Calculations on GaCuLa (No. 12) with r2SCAN yield a states at the Fermi level per eV per atom of its element (La 5d) of 0.84, a states at the Fermi level per eV per atom of its element (La 4f) of 0.10, a states at the Fermi level per eV per atom of its element (Cu 3d) of 0.11, a states at the Fermi level per eV per atom of its element (Ga 4s) of 0.027 and a states at the Fermi level per eV per atom of its element (Ga 4p) of 0.61.
Calculations on Ga3CuHf2 (No. 8) with r2SCAN yield a states at the Fermi level per eV per atom of its element (Hf 5d) of 0.66, a states at the Fermi level per eV per atom of its element (Cu 3d) of 0.11, a states at the Fermi level per eV per atom of its element (Ga 4s) of 0.015 and a states at the Fermi level per eV per atom of its element (Ga 4p) of 0.14.
With r2SCAN, we obtain for CuNiMgY (No. 216) a states at the Fermi level per eV per atom of its element (Y 4d) of 1.03, a states at the Fermi level per eV per atom of its element (Ni 3d) of 0.53 and a states at the Fermi level per eV per atom of its element (Cu 3d) of 0.088.
Calculations on Al2Ga7Zn2 (No. 12) with r2SCAN yield a states at the Fermi level per eV per atom of its element (Zn 3d) of 0.013, a states at the Fermi level per eV per atom of its element (Ga 4s) of 0.092, a states at the Fermi level per eV per atom of its element (Ga 4p) of 0.27 and a states at the Fermi level per eV per atom of its element (Al 3p) of 0.21.
With r2SCAN, we obtain for SnNi2Pu2 (No. 127) a states at the Fermi level per eV per atom of its element (Pu 6d) of 0.42, a states at the Fermi level per eV per atom of its element (Pu 5f) of 2.15, a states at the Fermi level per eV per atom of its element (Ni 3d) of 0.43, a states at the Fermi level per eV per atom of its element (Sn 5s) of 0.019 and a states at the Fermi level per eV per atom of its element (Sn 5p) of 0.28.
Calculations on SnGa3Ni2La2 (No. 65) with r2SCAN yield a states at the Fermi level per eV per atom of its element (La 5d) of 0.83, a states at the Fermi level per eV per atom of its element (La 4f) of 0.073, a states at the Fermi level per eV per atom of its element (Ni 3d) of 0.48, a states at the Fermi level per eV per atom of its element (Ga 4s) of 0.022, a states at the Fermi level per eV per atom of its element (Ga 4p) of 0.44 and a states at the Fermi level per eV per atom of its element (Sn 5s) of 0.019.
Calculations on ZnAu6Ge (No. 139) with r2SCAN yield a states at the Fermi level per eV per atom of its element (Au 5d) of 0.084, a states at the Fermi level per eV per atom of its element (Zn 3d) of 0.008, a states at the Fermi level per eV per atom of its element (Ge 4s) of 0.036 and a states at the Fermi level per eV per atom of its element (Ge 4p) of 0.42.
With r²SCAN+U, we obtain for MgMn2Fe2P4O16 (No. 6) a states at the Fermi level per eV per atom of its element (Mn 3d) of 0.30, a states at the Fermi level per eV per atom of its element (Fe 3d) of 1.91, a states at the Fermi level per eV per atom of its element (P 3p) of 0.006 and a states at the Fermi level per eV per atom of its element (O 2p) of 0.050.
With r2SCAN, we obtain for IrNiCrMo (No. 47) a states at the Fermi level per eV per atom of its element (Mo 4d) of 0.49, a states at the Fermi level per eV per atom of its element (Cr 3d) of 0.61, a states at the Fermi level per eV per atom of its element (Ni 3d) of 0.31 and a states at the Fermi level per eV per atom of its element (Ir 5d) of 0.37.
Calculations on Ca2CuAu6 (P-3m1) with r2SCAN yield a states at the Fermi level per eV per atom of its element (Ca 3d) of 0.32, a states at the Fermi level per eV per atom of its element (Cu 3d) of 0.13 and a states at the Fermi level per eV per atom of its element (Au 5d) of 0.12.
With r2SCAN, we obtain for ZnAgZr (No. 194) a states at the Fermi level per eV per atom of its element (Zr 4d) of 0.84, a states at the Fermi level per eV per atom of its element (Ag 4d) of 0.056 and a states at the Fermi level per eV per atom of its element (Zn 3d) of 0.010.
Calculations on Rh2NbHf3 (No. 123) with r2SCAN yield a states at the Fermi level per eV per atom of its element (Hf 5d) of 0.49, a states at the Fermi level per eV per atom of its element (Nb 4d) of 1.11 and a states at the Fermi level per eV per atom of its element (Rh 4d) of 0.33.
Calculations on La6Sb3AsS2 (No. 12) with r²SCAN+rVV10 yield a states at the Fermi level per eV per atom of its element (La 5d) of 0.54, a states at the Fermi level per eV per atom of its element (La 4f) of 0.089, a states at the Fermi level per eV per atom of its element (Sb 5s) of 0.001, a states at the Fermi level per eV per atom of its element (Sb 5p) of 0.10, a states at the Fermi level per eV per atom of its element (As 4s) of 0.003 and a states at the Fermi level per eV per atom of its element (As 4p) of 0.081.
With r2SCAN, we obtain for SnGaIr2Sr (No. 129) a states at the Fermi level per eV per atom of its element (Sr 4d) of 0.30, a states at the Fermi level per eV per atom of its element (Ir 5d) of 0.37, a states at the Fermi level per eV per atom of its element (Ga 4s) of 0.063, a states at the Fermi level per eV per atom of its element (Ga 4p) of 0.36, a states at the Fermi level per eV per atom of its element (Sn 5s) of 0.061 and a states at the Fermi level per eV per atom of its element (Sn 5p) of 0.23.
Calculations on NiZr4S8 (C2/m) with r2SCAN yield a states at the Fermi level per eV per atom of its element (Ni 3d) of 1.12, a states at the Fermi level per eV per atom of its element (Zr 4d) of 0.50 and a states at the Fermi level per eV per atom of its element (S 3p) of 0.079.
With r2SCAN, we obtain for Cr14MoV (No. 65) a states at the Fermi level per eV per atom of its element (V 3d) of 0.35, a states at the Fermi level per eV per atom of its element (Mo 4d) of 0.17 and a states at the Fermi level per eV per atom of its element (Cr 3d) of 0.098.